crystal & space group & system & method & remark & highest zone-center phonon frequency [cm⁻¹] \\
\hline
KRhSe2 & R3m & +1.5% biaxial strain in the (0001) plane & HSE12 & without LO-TO splitting & 253 \\